Simulation summary

Within optB86b-vdW, NaVSe2 (R-3m) is found to have a density of states at the Fermi level of 1.568 states/eV per atom, an avg. Fermi velocity vF of 0.983 10⁵ m/s, a spin polarisation near the Fermi level of 100 % and a maximum site-projected spin moment of 1.923 Bohr magnetons.

Within r²SCAN, zinc-blende ZnTe is found to have a bulk modulus B0 of 50 GPa. Experiment gives it a bulk modulus of 50 GPa.

Within LDA, HfWN2 (P-6m2) is found to have an atomic volume of 10 Å^3/atom.

TiNbO4 (I-4m2) (+1.6% biaxial strain in the (001) plane) was studied in PBE, where its a equals 3.988 Å, its unit-cell parameter c equals 9.560 Å, its volumetric mass density equals 4.473 g/cc, its average nearest-neighbor distance equals 2.017 Å, its minimum first-shell coordination distance d_min of Nb equals 2.011 Å and its distance from niobium to the furthest atom in its first coordination sphere equals 2.027 Å.

MgHgCu (Imma) was studied in PBE, where its density of states within about 0.2 eV of the Fermi energy equals 0.331 states/eV per atom.

MgCd3Zn2Te6 (P3m1) (under biaxial strain of +2% in the (0001) plane) was studied in PBEsol, where its atomic volume equals 33 Å^3/atom.

ordered Ge0.875Si0.125C (P3m1) (under biaxial strain of -1.6% in the (0001) plane) was studied in rev-vdW-DF2, where its atomic volume equals 13 Å^3/atom.

Within PBE, ZnCdSn2O6 (R3) is found to have a theoretical band gap of 1.1 eV.

Li2FeTe2 (P-4m2) (spins ferromagnetic) was studied in r²SCAN (remark: doubtful: it includes the strain energy of another functional's geometry), where its formation energy from the elements equals -0.7 eV atom⁻¹.

Within GW (G0W0@PBE), h-BN-type magnesium monoxide is found to have a theoretical direct band gap of 5.795 eV. In experiments on MgO (NaCl type, Fm-3m), the band gap is 8.0 eV.

Within PBE, Ni2RhCo (Fm-3m) is found to have a density of states within about 0.2 eV of the Fermi energy of 1.667 states/eV per atom, an avg. Fermi velocity vF of 1.837 10⁵ m/s, a spin polarisation near the Fermi level of -57.74 % and a maximum site-projected spin moment of 1.885 Bohr magnetons.

Within r²SCAN, cubic calcium titanium trioxide is found to have a CBM effective mass of 0.58 m0.